Simulation summary

1. calcite-type GaBO3 (space group R-3c): MACE-MPA-0 (machine-learned potential) energy of formation -2.3 eV/atom
2. hexagonal manganese rhodium carbide Mn2Rh3C4 (space group P63/mmc): DFT-PBE energy of formation 0.4 eV/atom
3. HfZr3S8 (space group C2/c): DFT-PBEsol energy of formation -1.5 eV/atom
4. trigonal indium gallium scandium nitride In4GaSc3N8 (space group P3m1): DFT-r2SCAN energy of formation -0.8 eV/atom
5. Co3ZnN (space group Pm-3m): DFT-r2SCAN (remark: doubtful: it includes the strain energy of another functional's geometry) energy of formation -0.1 eV/atom
6. trigonal TiPbS2Se2 (space group P3m1): optB88-vdW (remark: doubtful: it includes the strain energy of another functional's geometry) energy of formation -0.7 eV/atom
7. Pb6SeS2Te3 (space group P31m): DFT (LDA) energy of formation -0.3 eV/atom
8. trigonal In2GaPSb2 (space group P3m1): DFT-PBEsol energy of formation -0.1 eV/atom